First-principles data

With r2SCAN meta-GGA, we obtain for an O atom (bonded to 3 Ga; 2.77 Å from the defect) at an O vacancy holding one H (charge +1; as H on metal; the missing O was bonded to 3 Ga; nearest metals Ga at 1.9 Å, Ga at 2.0 Å, Ga at 2.3 Å, Ga at 3.4 Å and Ga at 3.4 Å) in Ga-Zn-O in the amorphous phase (Ga:Zn at. ratio 5:1) (remark: such values missed their lab check; a learned potential made the glass) a ¹⁷O quadrupole coupling constant (C_Q) of 5.17 MHz and an electric field gradient asymmetry parameter of 0.38.
Calculations on an O atom (bonded to 1 In and 2 Ga at 1.95 to 2.28 Å) in In-Ga-O in the amorphous phase (In:Ga at. ratio 2:1) (defect-free, quenched sample 3) with LAK on r²SCAN geometries (remark: such values missed their lab check; a learned potential made the glass) yield a ¹⁷O quadrupole coupling constant (C_Q) of -4.55 MHz.
Calculations on an O atom (bonded to 4 In; 3.48 Å from the defect) at an O vacancy holding one H (charge -1; as H on metal; the missing O was bonded to 4 In; nearest metals In at 2.0 Å, In at 2.3 Å, In at 2.3 Å, In at 2.3 Å and In at 3.6 Å) in In-Ga-O in the amorphous phase (In:Ga at. ratio 3:1) with HSE06 on r²SCAN geometries (remark: such values missed their lab check; a learned potential made the glass; it may ionize in a larger cell; metals trap two of the electrons, and in HSE06 such forms are almost never as stable as charge +1) yield a ¹⁷O quadrupole coupling constant (C_Q) of -2.45 MHz.
With r2SCAN meta-GGA, we obtain for an O atom (bonded to 1 Ga and 3 Zn; to 1 Ga and 2 Zn without the defect; 3.15 Å from the defect) at interstitial H (charge -1; as a hydroxyl; nearest metals Zn at 2.2 Å, Zn at 2.4 Å, Zn at 2.4 Å, Zn at 2.4 Å and Zn at 2.8 Å) in amorphous Ga-Zn oxide (Ga:Zn = 1:5) (remark: such values missed their lab check; a learned potential made the glass; it may ionize in a larger cell; metals trap two of the electrons, and in HSE06 such forms are almost never as stable as charge +1; includes a lasting rearrangement of the glass) a ¹⁷O quadrupole coupling constant (C_Q) of 3.24 MHz and an electric field gradient asymmetry parameter of 0.76.
With r2SCAN meta-GGA, we obtain for an O atom (bonded to 4 Zn; 3.48 Å from the defect) at an O vacancy holding one H (charge +1; as H on metal; the missing O was bonded to 4 Zn; nearest metals Zn at 1.9 Å, Zn at 2.0 Å, Zn at 2.1 Å, Zn at 3.1 Å and Zn at 3.1 Å) in In-Zn-O in the amorphous phase (In:Zn at. ratio 1:5) (remark: such values missed their lab check; a learned potential made the glass) a ¹⁷O quadrupole coupling constant (C_Q) of 1.54 MHz and an electric field gradient asymmetry parameter of 0.31.
Calculations on an O atom (bonded to 2 In and 2 Zn; 3.39 Å from the defect) at an O vacancy holding one H (charge -1; as H on metal; the missing O was bonded to 1 In and 2 Zn; nearest metals Zn at 1.7 Å, In at 1.9 Å, Zn at 2.0 Å, Zn at 3.1 Å and Zn at 3.4 Å) in In-Zn-O in the amorphous phase (In:Zn at. ratio 1:1) with LAK on r²SCAN geometries (remark: such values missed their lab check; a learned potential made the glass; it may ionize in a larger cell; metals trap two of the electrons, and in HSE06 such forms are almost never as stable as charge +1) yield a ¹⁷O quadrupole coupling constant (C_Q) of -1.24 MHz.
With r2SCAN meta-GGA, we obtain for an O atom (bonded to 1 In and 2 Ga; 3.18 Å from the defect) at an O vacancy (charge 0; the missing O was bonded to 4 In; nearest metals In at 1.7 Å, In at 2.1 Å, In at 2.1 Å, In at 2.3 Å and Ga at 3.3 Å) in amorphous In-Ga-Zn-O (In:Ga:Zn = 3:2:1) (remark: such values missed their lab check; a learned potential made the glass) a ¹⁷O quadrupole coupling constant (C_Q) of 4.34 MHz and an electric field gradient asymmetry parameter of 0.52.
With HSE06 on r²SCAN geometries, we obtain for an O atom (of a hydroxyl; neighbours Ga at 1.90 Å (which has 4 O), In at 2.27 Å (6 O), In at 2.60 Å (6 O); H at 0.973 Å; 0.97 Å from the defect) at interstitial H (charge -1; as a hydroxyl; nearest metals Ga at 2.5 Å, In at 2.7 Å, In at 3.0 Å, Ga at 3.1 Å and Zn at 3.1 Å) in amorphous In-Ga-Zn-O (In:Ga:Zn = 1:2:1) (remark: such values missed their lab check; a learned potential made the glass; it may ionize in a larger cell; metals trap two of the electrons, and in HSE06 such forms are almost never as stable as charge +1) a ¹⁷O quadrupole coupling constant (C_Q) of -6.38 MHz and an electric field gradient asymmetry parameter of 0.76.
With HSE06 on r²SCAN geometries, we obtain for an O atom (bonded to 3 In and 1 Ga; 3.14 Å from the defect) at an O vacancy (charge 0; the missing O was bonded to 1 Ga and 3 Zn; nearest metals Ga at 1.6 Å, Zn at 1.7 Å, Zn at 1.9 Å, Zn at 2.4 Å and Zn at 3.4 Å) in amorphous In-Ga-Zn-O (In:Ga:Zn = 2:1:3) (remark: such values missed their lab check; a learned potential made the glass) a ¹⁷O quadrupole coupling constant (C_Q) of 2.47 MHz.
Calculations on an O atom (bonded to 1 In, 1 Ga and 2 Zn; 3.08 Å from the defect) at an O vacancy (charge +2; the missing O was bonded to 1 In, 1 Ga and 1 Zn; nearest metals Zn at 1.9 Å, In at 2.2 Å, Zn at 2.5 Å, Ga at 3.1 Å and Zn at 3.4 Å) in amorphous InGaZnO4 quenched at 270 K/ps with HSE06 on r²SCAN geometries (remark: such values missed their lab check; a learned potential made the glass; includes a lasting rearrangement of the glass) yield a ¹⁷O quadrupole coupling constant (C_Q) of -2.30 MHz.
Calculations on an O atom (bonded to 1 In and 2 Ga; 3.66 Å from the defect) at interstitial H (charge +1; as a hydroxyl; nearest metals Ga at 2.3 Å, Ga at 2.6 Å, Ga at 2.8 Å, Ga at 2.8 Å and Ga at 2.8 Å) in amorphous In-Ga oxide (In:Ga = 1:5) with LAK on r²SCAN geometries (remark: such values missed their lab check; a learned potential made the glass) yield a ¹⁷O quadrupole coupling constant (C_Q) of 5.08 MHz.
Calculations on an O atom (bonded to 3 Ga at 1.84 to 2.01 Å) in glassy Ga2O3 (defect-free, quenched sample 5) with r²SCAN with semicore states (remark: such values missed their lab check; a learned potential made the glass) yield a ¹⁷O quadrupole coupling constant (C_Q) of 6.07 MHz.
With HSE06 on r²SCAN geometries, we obtain for an O atom (bonded to 2 In and 1 Ga; 2.77 Å from the defect) at an O vacancy holding two H (charge 0; as two H on metals; the missing O was bonded to 2 In and 2 Ga; nearest metals Ga at 2.2 Å, Ga at 2.2 Å, In at 2.3 Å, In at 2.8 Å and In at 3.4 Å) in In-Ga-O in the amorphous phase (In:Ga at. ratio 1:1) (remark: such values missed their lab check; a learned potential made the glass; the sign means little, as η is near 1) a ¹⁷O quadrupole coupling constant (C_Q) of 4.30 MHz.
Calculations on an O atom (bonded to 4 In; to 3 In without the defect; 2.86 Å from the defect) at interstitial H (charge -1; as H on metal; nearest metals In at 1.8 Å, In at 2.3 Å, In at 2.4 Å, In at 3.6 Å and In at 3.7 Å) in amorphous In-Zn oxide (In:Zn = 5:1) with HSE06 on r²SCAN geometries (remark: such values missed their lab check; a learned potential made the glass; usually not the lowest form at this charge; includes a lasting rearrangement of the glass) yield a ¹⁷O quadrupole coupling constant (C_Q) of 2.59 MHz.
With HSE06 on r²SCAN geometries, we obtain for an O atom (bonded to 1 In, 1 Ga and 1 Zn; 3.60 Å from the defect) at an O vacancy (charge 0; the missing O was bonded to 1 In, 1 Ga and 2 Zn; nearest metals In at 1.6 Å, Ga at 1.9 Å, Zn at 2.1 Å, Zn at 2.1 Å and Zn at 3.5 Å) in amorphous In-Ga-Zn-O (In:Ga:Zn = 1:3:6) (remark: such values missed their lab check; a learned potential made the glass) a ¹⁷O quadrupole coupling constant (C_Q) of 3.80 MHz.
With LAK on r²SCAN geometries, we obtain for an O atom (bonded to 3 In; 1.73 Å from the defect) at interstitial H (charge +1; as a hydroxyl; nearest metals In at 2.6 Å, In at 2.7 Å, In at 3.0 Å, In at 3.1 Å and In at 3.1 Å) in amorphous In-Zn oxide (In:Zn = 2:1) (remark: such values missed their lab check; a learned potential made the glass; includes a lasting rearrangement of the glass) a ¹⁷O quadrupole coupling constant (C_Q) of -2.20 MHz.
Calculations on an O atom (bonded to 3 In and 1 Zn; 3.78 Å from the defect) at interstitial H (charge -1; as H on metal; nearest metals In at 1.9 Å, In at 2.2 Å, Ga at 2.9 Å, Zn at 2.9 Å and In at 3.1 Å) in amorphous In-Ga-Zn-O (In:Ga:Zn = 10:1:1) with HSE06 on r²SCAN geometries (remark: such values missed their lab check; a learned potential made the glass; usually not the lowest form at this charge) yield a ¹⁷O quadrupole coupling constant (C_Q) of 2.76 MHz.
With HSE06 on r²SCAN geometries, we obtain for an O atom (bonded to 2 In, 1 Ga and 1 Zn; 2.82 Å from the defect) at an O vacancy holding one H (charge +1; as H on metal; the missing O was bonded to 2 In and 2 Ga; nearest metals In at 2.1 Å, Ga at 2.2 Å, Ga at 2.4 Å, In at 2.5 Å and Zn at 2.9 Å) in amorphous In-Ga-Zn-O (In:Ga:Zn = 2:3:1) (remark: such values missed their lab check; a learned potential made the glass) a ¹⁷O quadrupole coupling constant (C_Q) of 2.90 MHz.
Calculations on an O atom (bonded to 1 In, 1 Ga and 1 Zn; 2.79 Å from the defect) at an O vacancy with one H 3.0 Å away (charge -1; as H on metal; the missing O was bonded to 1 In and 2 Zn; the metals nearest to the vacant site are In at 1.5 Å, Zn at 1.7 Å, Zn at 2.6 Å, Ga at 3.1 Å and Zn at 3.1 Å) in amorphous In-Ga-Zn-O (In:Ga:Zn = 1:1:4) with LAK on r²SCAN geometries (remark: such values missed their lab check; a learned potential made the glass; metals trap two of the electrons, and in HSE06 such forms are almost never as stable as charge +1) yield a ¹⁷O quadrupole coupling constant (C_Q) of 3.96 MHz.
With HSE06 on r²SCAN geometries, we obtain for an O atom (bonded to 4 Zn; 3.07 Å from the defect) at interstitial H (charge +1; as a hydroxyl; nearest metals Ga at 2.4 Å, Zn at 2.5 Å, Zn at 2.5 Å, Zn at 2.7 Å and Zn at 2.7 Å) in Ga-Zn-O in the amorphous phase (Ga:Zn at. ratio 1:2) (remark: such values missed their lab check; a learned potential made the glass; includes a lasting rearrangement of the glass) a ¹⁷O quadrupole coupling constant (C_Q) of 2.38 MHz.
With LAK on r²SCAN geometries, we obtain for an O atom (bonded to 3 In; 2.78 Å from the defect) at an O vacancy holding two H (charge 0; as two H on metals; the missing O was bonded to 4 In; nearest metals In at 2.1 Å, In at 2.2 Å, In at 2.3 Å, In at 2.4 Å and Ga at 3.2 Å) in amorphous In-Ga-Zn-O (In:Ga:Zn = 4:1:1) (remark: such values missed their lab check; a learned potential made the glass) a ¹⁷O quadrupole coupling constant (C_Q) of 5.14 MHz.
Calculations on an O atom (bonded to 1 In, 1 Ga and 2 Zn at 1.88 to 2.27 Å) in amorphous In-Ga-Zn oxide (In:Ga:Zn = 5:1:6) (defect-free, quenched sample 6) with LAK on r²SCAN geometries (remark: such values missed their lab check; a learned potential made the glass) yield a ¹⁷O quadrupole coupling constant (C_Q) of -2.44 MHz.
With LAK on r²SCAN geometries, we obtain for an O atom (bonded to 3 Ga at 1.83 to 1.87 Å) in Ga-Zn-O in the amorphous phase (Ga:Zn at. ratio 2:1) (defect-free, quenched sample 5) (remark: such values missed their lab check; a learned potential made the glass) a ¹⁷O quadrupole coupling constant (C_Q) of 4.12 MHz.
With LAK on r²SCAN geometries, we obtain for an O atom (bonded to 1 In, 1 Ga and 2 Zn at 1.90 to 2.22 Å) in amorphous In-Ga-Zn oxide (In:Ga:Zn = 5:1:3) (defect-free, quenched sample 6) (remark: such values missed their lab check; a learned potential made the glass) a ¹⁷O quadrupole coupling constant (C_Q) of 2.18 MHz.